compound  space group  functional  result
Ag₂ZnSnTeS₃  Cm  HSE06  calculated smallest direct gap 0.93 eV; crystal density 5.13 g/cm³
InAlO₃  P6₃/mmc  HSE06  calculated smallest direct gap 4.44 eV; calculated E_gap with SO coupling 4.11 eV
aluminium phosphate (AlPO₄)  I4̄  HSE06  calculated smallest direct gap 7.81 eV
Ba₂Ru₃O₈  C2/m  HSE06  calculated smallest direct gap 1.95 eV
RbLiZn3O4  Cm  r²SCAN  calculated smallest direct gap 2.28 eV
Sr₂BeO₃  C2/c  HSE06  calculated smallest direct gap 5.26 eV; calculated E_gap with SO coupling 5.20 eV
MnNbCl₆  R3̄  r2SCAN+U  calculated smallest direct gap 0.58 eV
NiHfCl₆  P3̄1c  HSE06  calculated smallest direct gap 4.59 eV